{"formula": "Si2GeSn", "sg": "R3m, #160", "case": "(11-20)-oriented surface, 8.2 Å film, hydrogen-capped", "xc": "revPBE", "remark": "doubtful: it includes the strain energy of another functional's geometry", "surface energy γ relative to the bulk crystal and gas-phase H2 [J/m2]": 0.205}
{"formula": "Zn2SnSiN4", "sg": "Pc, #7", "xc": "revTPSS", "computed largest spacing between adjacent energy levels near the Fermi level [eV]": 1.465, "computed energy gap between occupied and unoccupied states [eV]": 1.465}
{"formula": "Ta2WS6", "sg": "Cm, #8", "xc": "MS2", "remark": "doubtful: it includes the strain energy of another functional's geometry", "E_f [eV atom⁻¹]": -1.00}
{"formula": "tetragonal LiInO2", "case": "(001)-oriented surface, 9.3 Å film", "xc": "PBEsol", "electron affinity [eV]": 4.20}
{"formula": "PbSbS2Br", "sg": "C2/m, #12", "case": "P dopant on a S site (P_S) (4-fold site), 1 in 12", "xc": "r2SCAN", "substitutional energy [eV]": 1.79}
{"formula": "BaSrTiSnO6", "sg": "F-43m, #216", "case": "La dopant on a Ba site (La_Ba), 1 in 4", "xc": "r²SCANh", "computed largest spacing between adjacent energy levels near the Fermi level [eV]": 4.276, "computed energy gap between occupied and unoccupied states [eV]": 0.000, "total spin moment per cell [μB]": 1, "largest atomic spin magnetic moment [μB]": 0.196}
{"formula": "ε-Ti2N", "case": "neutral O in an interstitial position (O_i), 24-atom cell, N-rich", "xc": "WC", "remark": "doubtful: it includes the strain energy of another functional's geometry", "ΔE_f [eV]": -4.47}
{"formula": "Ta4V", "sg": "Fmmm, #69", "case": "(010)-oriented surface, 4.6 Å film", "xc": "PBE", "remark": "doubtful: it includes the strain energy of another functional's geometry", "E_surf [J/m2]": 2.52}
{"formula": "TaMoSSe3", "sg": "P3m1", "case": "neutral Ta vacancy, 24-atom cell, from the pure elements", "xc": "PET-MAD-S 1.6 (machine-learned potential)", "remark": "doubtful: it includes the strain energy of another functional's geometry", "ΔE_f [eV]": 4.10}
{"formula": "Bi2Sb4Se6Te3", "case": "free-standing 2D crystal", "xc": "r2SCAN", "electron affinity [eV]": 4.70}
{"formula": "Na2Zn", "sg": "I4/mcm, #140", "case": "(101)-oriented surface, 4.5 Å film", "xc": "MACE-MPA-0 (machine-learned potential)", "E_surf [J/m2]": 0.26}
{"formula": "zinc-blende GaN", "case": "(110)-oriented surface, 9.5 Å film", "xc": "WC+SOC", "valence band maximum below the vacuum level [eV]": 5.86, "experiment": "GaN (P63mc): ionisation energy = 7.5 eV (p-type; sum of electron affinity and band gap)"}